According to r2SCAN, Ca2WO5 (space group P21/c) has an electron mass 2° off the a-axis of 1.3 mₑ, an electron effective mass along b of 7.6 mₑ and an electron effective mass along a direction 2° from the reciprocal axis c* of 7.8 mₑ.
According to r2SCAN, BaIr3Ge2 (space group P6/mmm) has an average Bader charge of Ba of 1.30 e, an average Bader charge of Ir of -0.70 e and an average Bader charge of Ge of 0.40 e.
According to r2SCAN, Ag₃Ca₂Rh (space group R-3m, No. 166) (remark: metallic, and in good metals electrons carry most of the heat) has a Pugh's ratio B/G of 2.58, a longitudinal speed of sound of 4.19 km/s, a shear wave velocity of 2.12 km/s, a vm of 2.37 km/s, a Debye temp. of 259 K and a lower limit of lattice thermal conductivity of 0.63 W m⁻¹ K⁻¹.
According to r²SCAN+U, MgNiO₈W₂ (space group P1, No. 1) has an unsigned on-site spin magnetic moment (Ni, w/ SOC) of 1.71 μ_B.
At the r2SCAN level, RhSi₃Y₂ (space group P6₃/mmc, No. 194) shows a product of resistivity and electron mean free path along the least favourable axis of 33.9 ×10⁻¹⁶ Ω m².
According to r2SCAN, Ra3Y4O9 (space group R32) has an E above hull of 0.0 meV/atom, a cohesive energy per atom of 6.30 eV/atom, a ρ of 6.97 g/cm³ and a formation enthalpy with spin-orbit coupling of -3.401 eV/atom.
According to r²SCAN+rVV10, C₅H₁₂ClN (space group P2₁/c, No. 14) has a theoretical band gap of 5.0 eV.
At the r²SCAN+rVV10 level, Bi₂La (space group Cmmm, No. 65) shows a CIE L* of 80, a CIE 1976 a* coordinate of -1, a b* value of 0.00 and a C*ab of 1.
According to r²SCAN+rVV10, InSiTe₃ (space group C2/m, No. 12) has a mdh* of 1.1 mₑ, a VB effective density of states at 300 K of 3e+19 cm^-3 and an energy separation between the two highest valence bands of 0.04 eV.
According to r²SCAN+rVV10, C₁₆H₁₆Cl₂N₂O₃ (space group P-1, No. 2) has an average Bader charge of C of 0.23 e, an average Bader charge of H of 0.13 e, an average Bader charge of O of -1.20 e, an average Bader charge of N of -0.83 e and an average Bader charge of Cl of -0.25 e.
According to r2SCAN, CrSiZr (space group Pnma, No. 62) has a logarithmic derivative of the magnetic moment with respect to volume of 1.46 and a hydrostatic bulk modulus of 124 GPa.
According to r2SCAN, Cu₂LaPSi (space group I4mm, No. 107) has a bare plasma frequency ωpl of 3.44 eV, an rms electron group velocity at EF of 6.01 ×10⁵ m/s, a resistivity–mean free path product (ρλ) of 26.4 ×10⁻¹⁶ Ω m², a minimum plasma frequency of 2.83 eV, a Drude plasma energy (maximum over directions) of 3.71 eV and a ρ × λ (best axis) of 23.3 ×10⁻¹⁶ Ω m².
At the r2SCAN level, BHfRh₂Ru (space group P4/mmm, No. 123) shows an ε2 at 3 eV excluding the intraband (Drude) term of 27 and an ε2 at 5 eV excluding the intraband (Drude) term of 12.
According to r2SCAN, Ca₂LaPtSr (space group P4/mmm, No. 123) has a product of resistivity and electron mean free path along the least favourable axis of 39.3 ×10⁻¹⁶ Ω m².
At the r2SCAN level, Ba₄GaIn₃ (space group Pmm2, No. 25) shows a 4s orbital population per Ga atom (occupied states) of 1.5, an occupied Ga 4s band center relative to the Fermi level of -5.59 eV, a 4p orbital population per Ga atom (occupied states) of 2.7 and an occupied Ga 4p band center relative to the Fermi level of -1.29 eV.
According to r2SCAN, AcPuN2Br (space group P21/m) has an electron effective mass along b of 6.8 mₑ and an electron m* (∥ c) of 14 mₑ.